r2SCAN+rVV10 gives a vertically stacked bilayer of ZrSSe over HfSe₂ (ZrSSe ordered Se-Zr-S from below) in AbC CbA stacking (stacking written from the bottom layer up, anion sites capitalized, lattice mismatch fully accommodated by strain) (remark: not checked against measurements) an energy difference relative to the AbC AcB stacking configuration of 68.42 meV per unit cell, an interlayer spacing d (between the facing atomic planes) of 3.724 Å and a potential step ΔV (upper minus lower vacuum) of 49.4 mV.

r2SCAN+rVV10 predicts that the bilayer with SnSe₂ below and SnSSe above, AbC BaC stacking, SnSSe layered S-Sn-Se from the bottom (stacking written from the bottom layer up, anion sites capitalized, lattice mismatch fully accommodated by strain) (remark: not checked against measurements) has an energy difference relative to the AbC AcB stacking configuration of -1.87 meV per unit cell, an interlayer spacing d (between the facing atomic planes) of 3.046 Å, a potential step ΔV (upper minus lower vacuum) of 207.4 mV, an interlayer shear mode (SM) frequency for rigid layers of 17.2 1/cm, a rigid-layer breathing mode frequency of 26.9 1/cm and an interlayer charge transfer (electrons moved from the lower to the upper layer) of 3.01 ×10¹² cm⁻².

DFT (LDA) predicts that a bilayer of ZrSSe (Se-Zr-S from the bottom) on SnS2 midway between AbC AcB and AbC BaC stacking (sites lettered from the bottom, anions in capitals, strained to a common lattice) (remark: not checked against measurements) has an energy difference relative to the AbC AcB stacking configuration of 7.91 meV per unit cell, an interlayer spacing d (between the facing atomic planes) of 2.963 Å and a potential step ΔV (upper minus lower vacuum) of 45.0 mV.

r2SCAN+rVV10 predicts that a bilayer of PtSSe (Se-Pt-S from the bottom) on PtSSe (S-Pt-Se from the bottom) with its upper layer shifted 1/6 of the cell's long diagonal from AbC CbA stacking (sites lettered from the bottom, anions in capitals, AbC AcB is at 1/3) (remark: not checked against measurements) has an energy difference relative to the AbC AcB stacking configuration of 60.11 meV per unit cell, an interlayer spacing d (between the facing atomic planes) of 3.577 Å and a potential step ΔV (upper minus lower vacuum) of 10.9 mV.

DFT (LDA) predicts that an anti-aligned MgI₂ bilayer with a lateral offset midway between those of AbC AcB and AbC BaC stacking (sites labeled bottom to top, uppercase for anions and lowercase for cations) (remark: not checked against measurements) has an energy difference relative to the AbC AcB stacking configuration of 14.48 meV per unit cell and an interlayer spacing d (between the facing atomic planes) of 3.525 Å.

DFT (LDA) gives the bilayer with SnS₂ below and PtSSe above, AbC BaC stacking, PtSSe layered Se-Pt-S from the bottom (stacking written from the bottom layer up, anion sites capitalized, lattice mismatch fully accommodated by strain) (remark: not checked against measurements) an energy difference relative to the AbC AcB stacking configuration of 17.80 meV per unit cell, an interlayer spacing d (between the facing atomic planes) of 2.844 Å, a potential step ΔV (upper minus lower vacuum) of -851.5 mV, an interlayer shear mode (SM) frequency for rigid layers of 17.9 1/cm and a rigid-layer breathing mode frequency of 27.7 1/cm.

DFT (LDA) gives a vertically stacked bilayer of ZrSSe over ZrSe₂ (ZrSSe ordered S-Zr-Se from below) at the midway point between AbC AcB and AbC BaC stacking (stacking written from the bottom layer up, anion sites capitalized, lattice mismatch fully accommodated by strain) (remark: not checked against measurements; rough, as the gap is nearly or fully closed) an energy difference relative to the AbC AcB stacking configuration of 10.48 meV per unit cell, an interlayer spacing d (between the facing atomic planes) of 2.976 Å and a potential step ΔV (upper minus lower vacuum) of -75.8 mV.

rev-vdW-DF2 gives antiparallel-stacked bilayer MgCl₂ (AbC CbA) (sites labeled bottom to top, uppercase for anions and lowercase for cations) (remark: not checked against measurements) an energy difference relative to the AbC AcB stacking configuration of 44.67 meV per unit cell and an interlayer spacing d (between the facing atomic planes) of 3.618 Å.

r2SCAN+rVV10 gives a bilayer of BiTeI (I-Bi-Te from the bottom) on BiTeI (Te-Bi-I from the bottom) in AbC CbA stacking (sites lettered from the bottom, anions in capitals) (remark: not checked against measurements) an energy difference relative to the AbC AcB stacking configuration of 76.18 meV per unit cell and an interlayer spacing d (between the facing atomic planes) of 4.069 Å.

r2SCAN+rVV10 gives an antiparallel bilayer of CdI2-type ZnCl2 with its upper layer shifted 1/6 of the cell's long diagonal from AbC CbA stacking (sites lettered from the bottom, anions in capitals, AbC AcB is at 1/3) (remark: not checked against measurements) an energy difference relative to the AbC AcB stacking configuration of 29.91 meV per unit cell, an interlayer spacing d (between the facing atomic planes) of 3.426 Å and a potential step ΔV (upper minus lower vacuum) of -0.7 mV.

r2SCAN+rVV10 predicts that a bilayer of BiTeBr (Te-Bi-Br from the bottom) with its upper layer shifted 5/6 of the cell's long diagonal from AbC CbA stacking (sites lettered from the bottom, anions in capitals, AbC AcB is at 1/3) (remark: not checked against measurements) has an energy difference relative to the AbC AcB stacking configuration of 53.33 meV per unit cell, an interlayer spacing d (between the facing atomic planes) of 3.639 Å and a potential step ΔV (upper minus lower vacuum) of -1574.5 mV.

DFT (LDA) predicts that antiparallel-stacked bilayer GeI₂ (AbC CbA) (sites labeled bottom to top, uppercase for anions and lowercase for cations) (remark: not checked against measurements) has an energy difference relative to the AbC AcB stacking configuration of 68.33 meV per unit cell and an interlayer spacing d (between the facing atomic planes) of 3.945 Å.

r2SCAN+rVV10 gives an antiparallel bilayer of MgCl2 on PtS2 with its upper layer shifted 1/6 of the cell's long diagonal from AbC CbA stacking (sites lettered from the bottom, anions in capitals, strained to a common lattice, AbC AcB is at 1/3) (remark: not checked against measurements) an energy difference relative to the AbC AcB stacking configuration of 35.47 meV per unit cell, an interlayer spacing d (between the facing atomic planes) of 3.481 Å and a potential step ΔV (upper minus lower vacuum) of 95.6 mV.